When Cu1 Ni3 O1 [Pm-3m] is calculated with r²SCAN, the net spin moment is 0.00 μB per atom. We ran r²SCAN+rVV10 on ordered Cd0.5Zn0.5Se [I-42d] and found that its net spin moment is 0.00 μB per atom. When Na5TbMo4O16 [I41/a] is calculated with r²SCAN (remark: 4f moments left out), the net spin moment is 0.00 μB per atom. We ran r²SCAN on Pr6ZnN4 [Cmcm] (remark: 4f moments left out; the magnetic order is undecided) and found that its net spin moment is 0.04 μB per atom.